First-principles data

Compound; Space group; Functional; Total magnetic moment per atom [μB/atom]
Li4Fe2O7(O2); #1; GGA-PBE; 0.00
Ba2ZrTiO6; P4/mmm; r2SCANh; 0.00
Cs2LiSbF6; #129; r2SCAN+rVV10; 0.00
CaCu4MgO8; #82; GGA-PBEsol; 0.00